Computed values

TiI4 adsorption on Si(100)-2×1 with a single Cl on each atom of every dimer, intact molecule, surface coverage 0.85 nm^-2; ωB97M-V//r²SCAN+rVV10 (remark: not checked against measurements; at best metastable, as a reacted form is lower in r2SCAN+rVV10); adsorption energy, negative when adsorption is favourable: -0.51 eV
2,2,6,6-tetramethyl-3,5-heptanedione (enol) adsorbed on amorphous SiO2 with 2.1 OSiMe3 and 2.1 OH per nm², intact molecule, surface coverage 0.69 nm^-2; HSE06-D3//r²SCAN+rVV10 (remark: not checked against measurements; distant slab atoms move, so it may depend on the cell's size; one small patch, and a learned potential made the glass; the surface is metastable, as it has a lower form; at best metastable, as a reacted form is lower in r2SCAN+rVV10); adsorption energy, negative when adsorption is favourable: -0.90 eV
SO2 adsorbed on amorphous HfO2 with 6.7 OH per nm², coverage 0.84 per nm², intact; RPBE-D3//r²SCAN+rVV10 (remark: not checked against measurements; distant slab atoms move, so it may depend on the cell's size; one small patch, and a learned potential made the glass); adsorption energy, negative when adsorption is favourable: -0.54 eV
adsorption system of C2H4 on hydroxylated Al2O3(0001) (α phase), 15.3 bridging OH nm^-2, intact molecule, surface coverage 0.73 nm^-2; HSE06-D3//r²SCAN+rVV10 (remark: not checked against measurements); adsorption energy, negative when adsorption is favourable: -0.36 eV
N2 adsorbed on Si0.5Ge0.5(100), with OH on each dimer's Si and H on its Ge, on alternate sides of the row, coverage 0.82 per nm², intact; RPBE-D3//r²SCAN+rVV10 (remark: not checked against measurements; one random arrangement of the alloy); adsorption energy, negative when adsorption is favourable: -0.14 eV
benzaldehyde adsorbed on β-Si3N4(0001) with 6.0 NH2 and 6.0 NH per nm², intact molecule, surface coverage 0.67 nm^-2; HSE06-D3//r²SCAN+rVV10 (remark: not checked against measurements); adsorption energy, negative when adsorption is favourable: -0.58 eV
CH3NCCH2 adsorbate on Ru(10-11); r²SCAN+rVV10//rev-vdW-DF2 (remark: the same calculation in rev-vdW-DF2 missed its lab check); surface binding energy of the adsorbate, E_b (negative if bound): -3.83 eV; formation energy relative to CH4(g), NH3(g) and H2(g): 1.86 eV
MoO2Br adsorbate on Mo(110); optB88-vdW//rev-vdW-DF2 (remark: the same calculation in rev-vdW-DF2 missed its lab check; some starts fell apart, so it may be short-lived); surface binding energy of the adsorbate, E_b (negative if bound): -5.59 eV; formation energy w.r.t. Mo(s) + HBr(g) + H2O(g) + H2(g): -4.19 eV